Simulation summary

Calculations on the reaction O-AlMe(OiPr)* + O → O-AlMe(OCMe2)* + OH (hydrogen abstraction by a radical; following O-H* + AlMe2(OiPr) → O-AlMe(OiPr)* + CH4; the grafted Al is bonded to one O and one OH of the surface) on hydroxylated α-Al2O3(0001) with 15.3 bridging OH per nm² (periodic cell with a 1.37 nm² cross section) with HSE06-D3(BJ)//r2SCAN+rVV10 (remark: not checked against measurements; other bonds change too) yield a reaction energy with reactants and products at infinite separation of -0.48 eV.

With optB86b-vdW on r2SCAN geometries, we obtain for the Mg_i defect in Ti3SiC2 (space group P63/mmc) (remark: not checked against measurements; a lower, disordered structure isn't counted; it pushes an atom of Si off its site) a solution energy of Mg relative to bulk Mg of 2.67 eV.

With optB88-vdW//rev-vdW-DF2, we obtain for Ru(acac)2(CO)2 adsorbed on Ru(10-15) precovered with 5.9 O per nm² (1.69 nm² cell, acac: acetylacetonate) (remark: the same calculation in rev-vdW-DF2 missed its lab check on clean surfaces; the layer rearranges into a higher form than its reference, and a lower one may exist; an adsorbed state may be short-lived; the search may have missed a lower arrangement of the layer) a coverage-induced change in adsorption energy from the clean surface (positive if weaker) of 1.38 eV.

With HSE06-D3(BJ)//r2SCAN+rVV10, we obtain for the reaction Zr(C2H5)3* + F* → Zr vacancy + ZrF(C2H5)3(g) at a top Zr atom (originally bonded to 6 F; already out on the surface, 6.4 Å from its lattice site) on F-covered monoclinic ZrO2(-111), 18.0 F atoms/nm² (on a reconstructed surface, cell area 1.33 nm²) (remark: not checked against measurements; the last uptake includes an O atom's return to its site; the surface has many rebuilt forms, and lower ones may exist; the surface is metastable, as it has a lower form) an E_des of the etch product of 2.57 eV.

With r2SCAN, we obtain for diffusion of the interstitial O along the coincidence interface of RuAl(110) with Ti-terminated TiN(111) (lattices matched 13:21 by surface cells, in-plane rotation 11.3°, TiN lattice strained to fit by 1.7% and -1.2%) (remark: this method missed its lab check; an idealized interface) a segregation energy of the defect from the RuAl lattice interior (negative = trapped at the boundary) of -2.33 eV.

Calculations on an ordered monolayer of the phosphonic acid C11H25O4P (R-PO(OH)2 → RPO3H* + ½ H2, R = 11-hydroxyundecyl) on bare Rh(111) substrate (surface density 4.02 molecules per nm², 1 in each cell) with optB88-vdW on rev-vdW-DF2 geometries (remark: this kind of calculation missed its lab check; such changes were mostly too negative; noisy by about 0.05 eV) yield a work function change upon coating of -1.60 eV.

Calculations on the reaction Si-Si + HCl → Si-Cl + H-Si of one molecule with one Si-Si bond in Si40O70 model of amorphous SiOₓ with x = 1.75 (one 2.3-Å bond chosen because its product lies low, the Si under attack bonded to 3 O and 1 Si, the departing Si to 3 O and 1 Si at 110°, 110° and 111° to that bond) with transition-state theory on r2SCAN+rVV10 (remark: not checked against measurements; the glass is a bond-switching model; other bonds change too; may be several orders of magnitude too high; the highest of 2 saddles; no tunnelling or back reaction) yield a common logarithm of the rate constant in s⁻¹ at T = 25 °C, given a molecule neighboring the bond of -27.4 and a base-10 logarithm of the per-bond reaction rate in s⁻¹ under equilibrium with the gas phase (p = 1 bar, T = 25 °C) of -27.5.

Calculations on the Bi_As defect in Al8SbAs7 (space group F-43m) (ordered alloy, Wyckoff position 4b, coordinated by 4 Al at an average distance of 2.48 Å) with HSE06 yield a single stable charge state of the dopant of 0.00 e.

With optB88-vdW//rev-vdW-DF2, we obtain for Ir(cyclo[CCHCHCHCH]) adsorbed at the (100) face of Ir (remark: the same calculation in rev-vdW-DF2 missed its lab check; an adsorbate's ring lies on the surface, and has nearly left its metal) a formation energy relative to Ir(s), CH4(g) and H2(g) of 4.78 eV.

Calculations on the gas-phase oxidative addition TaHCp2 + GeH4 → TaH2(GeH3)Cp2 with PW6B95-D3(BJ) on a saddle from the learned potential OrbMol-v2 (remark: not checked against measurements; DFT didn't confirm this saddle; strong spin-orbit coupling is left out) yield a ZPE-uncorrected energy of TS 2 of 2 relative to separated reactants, triplet path of 127.1 kJ/mol.

With PBEsol on HSE06 geometries, we obtain for the Al_Y-Al_Y complex in cubic Y2O3 (space group Ia-3) (charge +1, spin 1/2, on the Y site with 6 O at a mean 2.28 Å and the Y site with 6 O at a mean 2.28 Å, about C1 symmetry, nucleus: O with 1 Al at 1.85 Å and 3 Y at 2.34 to 2.38 Å, 2.48 Å from the atom with the most spin) (remark: a lower, rearranged state exists) a ¹⁷O A_iso of -19.3 MHz, a ¹⁷O dipolar hyperfine coupling T (A∥ = a_iso + 2T) of -22.5 MHz, a C_Q(¹⁷O) of -1.67 MHz and a spin-up minus spin-down electron count in the atom's Voronoi cell of 0.143 electrons.

With ωB97M-V/SMD//B3LYP-D4, we obtain for the water-induced splitting of the Si–N linkage of SiF3-N(SiH3)2 (a molecular model of silicon nitride) in aqueous media (etchant at 1 mol/L, no additional explicit waters, associative path) (remark: this method missed its lab check) a free energy of the product complex with respect to the isolated reactants at 25 °C of -9.2 kJ/mol.

With ωB97M-V/SMD//B3LYP-D4 with no outer waters, we obtain for the aqueous equilibrium [Ce(H2O)9]⁴⁺ + C5H7O2⁻ ⇌ [Ce(C5H7O2)(H2O)6]³⁺ + 3 H2O (ligand, in any protonation state: acetylacetonate) (remark: this method missed its lab check; the method's mean absolute error on like measurements is 9.3 log units) a log10 of the stability constant at 25 °C of 27.1 and a standard Gibbs free energy change for the reaction at 25 °C of -154.9 kJ/mol.

Calculations on Cu3Sn (space group Pmmn) (D0a structure, axes b < c < a, in shear on (001) along [010], other stresses relaxed) with r2SCAN yield a true stress in shear at 14% strain of 5.43 GPa and a true stress in shear at 17.5% strain of -0.63 GPa.

Calculations on the Zn_Si-O_i complex in diamond cubic Si (space group Fd-3m) (net magnetization 1 μB (q = -1), 0 μB (q = -2)) with DD-r2SCAN (remark: the pair isn't bound at some charges; one vibration describes it poorly; such values missed their lab check) yield a S (q = -1, from the q = -2 geometry) of 15, an energy of the effective phonon mode at charge -1, 1D configuration coordinate for the -1/-2 transition of 22 meV, a S (q = -2, from the q = -1 geometry) of 12, an energy of the effective phonon mode at charge -2, 1D configuration coordinate for the -1/-2 transition of 25 meV and an emission linewidth at 0 K for hole capture by the -2 charge state of 0.11 eV.

With harmonic transition-state theory on rev-vdW-DF2, we obtain for the bond scission of adsorbed Al(CH3)Cl that gives AlCl* and CH3* on the Al-terminated (100) surface of NiAl (remark: this method missed its lab check on barriers) a log10(k_f/s⁻¹) at 200 °C of 7.7, a log10(k_f/s⁻¹) at 300 °C of 8.5, a log10(k_f/s⁻¹) at 400 °C of 9.1 and a log10(k_rev/s⁻¹) at 300 °C, per site at unit coverages of 4.1.